Calculated properties

According to r2SCAN+rVV10, a t-Hf₀.₅Zr₀.₅O₂ (110) slab in vacuum (P42/nmc, 6 cation layers) (indexed on a 3.6 × 3.6 × 5.2 Å cell, Hf and Zr in alternate planes, with 2 HCl taken up on each face per 26 Å² cell) (remark: not checked against measurements; it may have no barrier to the lower form; only metastable) has a mean cation–chlorine bond length for 1-fold coordinated surface chlorine of 2.47 Å, a Bader charge averaged over surface Cl atoms with 1 cation–Cl bond of -0.66 e, a mean cation–O bond length for 4-coordinate O at the surface of 2.21 Å, a mean Bader charge q_B of μ_4-O at the surface of -1.34 e, a mean cation–OH bond distance for 2-fold coordinated OH at the surface of 2.12 Å and an average q_Bader of surface OH bound to 2 cations of -0.66 e.
According to transition-state theory on ωB97M-V//r2SCAN+rVV10, tris(tert-butoxy)(hydroxy)silane adsorbed on OH-terminated amorphous SiO₂ (4.1 OH nm⁻²) (1.45 nm² cell) (remark: not checked against measurements; one patch of a glass that a learned potential made; the slab has a lower form) has an Arrhenius E_a for molecular desorption at 250 °C of 1.47 eV, a log10 of the rate coefficient for molecular desorption in s⁻¹ at 150 °C of 2.2, a log10 of the rate coefficient for molecular desorption in s⁻¹ at 250 °C of 5.6, a log10 of the rate coefficient for molecular desorption in s⁻¹ at 350 °C of 7.8 and a log10 of the rate coefficient for molecular desorption in s⁻¹ at 450 °C of 9.5.
At the rev-vdW-DF2//r2SCAN+rVV10 level, the reaction Mo(PhEt)2 → C16H19Mo* + H* (by C-H scission; Mo(PhEt)2 = bis(ethylbenzene)molybdenum) at a full inhibitor layer of aniline (bound by aniline → C6H6N* + ½ H2; 2.6 per nm²) on Mo(110) (clean surface) (1.54 nm² cell) (remark: not checked against measurements; a spectator ligand has slipped on or left its metal; an unconfirmed saddle; the inhibitors move aside, over an unknown barrier) shows a transition-state energy relative to the adsorbed state of 2.81 eV.
At the PBEsol ΔSCF on HSE06 geometries level, an O atom (bonded to 2 Si at 1.62 to 1.66 Å with an angle of 142°; 3.3 Å from the defect's centre; 0.9 Å into the amorphous SiO2 from the interface) at a Si dangling bond (backed by three Si, a centre of the Pb family) (charge 0; spin moment 1 μB; 0.8 Å into the Si from the interface) in a stack of SiO₂ layer on the (110) surface of silicon (remark: atoms' shifts narrowly missed their lab check; one small model of the interface; the mean of any spin-split line) shows an O 1s core-level shift (CLS) referenced to the same atom in the defect-free cell of -0.01 eV.
According to detailed balance with unit sticking on rev-vdW-DF2, Cu(iPr-amd) adsorbed on Cu(111) (iPr-amd: N,N'-diisopropylacetamidinate) (remark: this method missed its lab check on binding energies) has a log10(k_d/s⁻¹) for desorption at 200 °C of -11.1, a log10(k_d/s⁻¹) for desorption at 300 °C of -5.8 and a log10(k_d/s⁻¹) for desorption at 400 °C of -2.1.
According to r2SCAN+rVV10, Gd-substituted polar orthorhombic Hf₀.₅Zr₀.₅O₂ with Gd on 6.25% of cation sites and 1.56% of the O sites vacant to compensate it ((001) film at -1% biaxial strain, one quasi-random Hf15Zr15Gd2O63 cell) (remark: not checked against measurements) has a cell parameter a of 5.216 Å, a unit-cell parameter b of 5.007 Å and a cell length c of 5.129 Å.
At the ωB97M-V//ωB97X-D3(BJ) level, the gas-phase dissociation Ti(NMe2)2(OH)⁺ → Ti(NMe2)(OH)⁺ + NMe2 (remark: not checked against measurements) shows a dissociation energy at 0 K of 3.48 eV.
At the HSE06 ΔSCF on r2SCAN geometries level, an antimony dopant on a nitrogen site in beta-silicon nitride (#176) (charge 0, on the N site with 3 Si at 1.73 to 1.74 Å, atom: N with 3 Si at 1.76 Å, 4.8 Å from the defect) (remark: such values missed their lab check) shows a N 1s XPS chemical shift vs. the equivalent site in the defect-free crystal of 0.34 eV and a N 1s core-level binding energy shift relative to the average over N sites in the perfect crystal of 0.44 eV.
At the PBEsol on rescaled r2SCAN geometries level, a free-standing 0.43 nm diameter [111] nanowire of RuSi (Pm-3m) (6 atoms per repeat, as Ru3Si3) shows a highest atom-resolved magnetic moment of 0.45 μB, a minimum atomic magnetic moment m_min (negative when opposite to the largest moment) of -0.02 μB and a signed sum of atomic magnetic moments in the 6-atom cell of 1.29 μB.
According to RPBE//rev-vdW-DF2, CH₃NH* → CH₂NH* + H* on Si/Ti-terminated Ti₅Si₃(0001) (remark: its magnetic state may differ from rev-vdW-DF2's; the program warned about an electronic state) has a transition-state energy relative to the adsorbed reactant of 0.88 eV.
According to scalar-relativistic CCSD(T), an isolated pair of neutral Al and Pt atoms (lowest electronic state found, head-on collision, by centre-of-mass energy) (remark: not checked against measurements; lacks spin-orbit coupling, which matters here) has a distance of closest approach at 1 eV of 1.666 Å, a distance of closest approach at 3 eV of 1.606 Å, a distance of closest approach at 10 eV of 1.470 Å, a distance of closest approach at 30 eV of 1.280 Å and a distance of closest approach at 100 eV of 1.035 Å.
According to ωB97M-V without VV10//ωB97X-D3(BJ), gaseous Hf(OtBu)2 (name: bis(tert-butoxo)hafnium) has a dipole moment μ of 1.95 D.
According to DFT (PBEsol), F_O in a-HfO₂ between ruthenium electrodes with (0001) surfaces (3.0 Å from the electrode's outer plane at interface 1, in the amorphous HfO2, at a site bonded to 3 Hf + 1 Ru, 10.5×10¹³ per cm²) (remark: one site in one model; the defect moves or rebonds away from this site; includes another atom's leaving its site; includes a wider rearrangement of the stack; not checked against measurements) has a formation energy at the Fermi energy of the electrode, using F₂ and O₂ molecules as chemical potential references of -0.44 eV.
According to LAK + Boltzmann transport with a constant relaxation time, NaBa₂O (sodium barium oxide) (#67) (r2SCAN structure, axes a < c < b) (remark: the same calculation in r2SCAN missed its lab check on Hall coefficients for a constant mean free path; without dispersion, so weakly bound layers or chains may lie too far apart) has an ordinary low-field Hall coefficient R_H for B ∥ a at 295 K (negative for electrons) of 5.49 ×10⁻¹⁰ m³/C, an ordinary R_H at 295 K (H ∥ b, low-field limit, negative if electron-like) of -4.54 ×10⁻¹⁰ m³/C, a normal Hall coefficient at 295 K in a weak magnetic field parallel to c (negative for n-type conduction) of -6.43 ×10⁻¹⁰ m³/C and an ordinary Hall effect (OHE) coefficient averaged over orientations at 295 K (weak field, negative for electrons) of -1.83 ×10⁻¹⁰ m³/C.
At the r2SCAN ΔSCF on HSE06 geometries level, a Si atom (bonded to 1 O at 1.74 Å, 1 Si at 2.33 Å and 1 Ge at 2.44 Å; 3.1 Å from the defect's centre; 0.8 Å into the amorphous SiO2 from the interface) at an O vacancy with added F (charge -1; 3.8 Å into the amorphous SiO2 from the interface) in a stack of SiO₂ on the (001) surface of Si₀.₇₅Ge₀.₂₅ constrained in plane to the silicon lattice (remark: atoms' shifts narrowly missed their lab check; one small model of the interface; the alloy is an ordered stand-in; the frozen core made Si's shifts 12% too large in test molecules) shows a Si 2p core-level shift (CLS) referenced to the same atom in the defect-free cell of -2.43 eV.
According to rev-vdW-DF2 with HSE06 band edges, a rhodium dopant on a tungsten site in tungstenite (tungsten disulfide) (#194) (with the pure elements as reservoirs) (remark: not checked against measurements) has a defect formation energy E^f for a mid-gap Fermi level of 3.71 eV and a q minimizing the formation energy E_f(q) at E_F = E_g/2 above the VBM of -1 e.